compound, method, energy relative to the starting structure [eV]
"Si: silicon with 3 H added and 1 Si removed, in charge state +1, structure 14206b", PBEsol, -1.31